Calculated properties

When a free-standing (101) slab of tetragonal (P42/nmc) ZrO₂ with 6 cation layers (indexed on a 3.6 × 3.6 × 5.2 Å cell, with 2 H2O taken up on each face, doped with 1 Ge for Zr per 45 Å² cell, dopants in the middle layers) is calculated with r2SCAN+rVV10 (remark: not checked against measurements), the average ECN of Ge is 4.0, the ⟨d_bond⟩ of Ge is 1.809 Å, the average Bader charge on the germanium atoms is 2.46 e and the mean bond-vector change far from the dopant atoms is 0.05 Å.